Computed values

According to the Bethe-Salpeter equation (on r2SCAN's bands), Cs₃PdF₅ (space group P4/mbm, #127) has a height of the lowest singlet exciton above the lowest triplet of 572.5 meV, a binding energy of the lowest singlet exciton by the Bethe-Salpeter equation of 4.539 eV and a separation of the lowest singlet from the first that isn't dark of 3477 meV.
According to the Bethe-Salpeter equation (on r2SCAN's bands), Cs2NiI4 (space group P4/mmm) has a height of the lowest singlet exciton above the lowest triplet of 876.9 meV and a binding energy of the lowest singlet exciton by the Bethe-Salpeter equation of 1.618 eV.
According to the Bethe-Salpeter equation (on r2SCAN's bands), Hg₂SbF₇ (space group Cmcm, #63) has a height of the lowest singlet exciton above the lowest triplet of 705.0 meV, a binding energy of the lowest singlet exciton by the Bethe-Salpeter equation of 0.878 eV and a height of the first bright exciton above the lowest singlet of 280 meV.
At the the Bethe-Salpeter equation (on r2SCAN's bands) level, Na₅I₃Br₂ (space group Immm, #71) shows a height of the lowest singlet exciton above the lowest triplet of 22.0 meV, a binding energy of the lowest singlet exciton by the Bethe-Salpeter equation of 0.440 eV and a height of the first bright exciton above the lowest singlet of 0.000 meV.
At the the Bethe-Salpeter equation (on r2SCAN's bands) level, SrAs₂O₆ (space group P3̄1m, #162) shows a height of the lowest singlet exciton above the lowest triplet of 253.7 meV, a binding energy of the lowest singlet exciton by the Bethe-Salpeter equation of 0.941 eV, a height of the first bright exciton above the lowest singlet of 166 meV and a separation of the lowest singlet from the first that isn't dark of 166 meV.
At the the Bethe-Salpeter equation (on r2SCAN's bands) level, N2S3O (space group Cc) shows a height of the lowest singlet exciton above the lowest triplet of 1020.6 meV and a binding energy of the lowest singlet exciton by the Bethe-Salpeter equation of 1.812 eV.
According to the Bethe-Salpeter equation (on r2SCAN's bands), HgCl2 (space group Pnma) has a height of the lowest singlet exciton above the lowest triplet of 342.3 meV, a binding energy of the lowest singlet exciton by the Bethe-Salpeter equation of 0.685 eV and a height of the first bright exciton above the lowest singlet of 359 meV.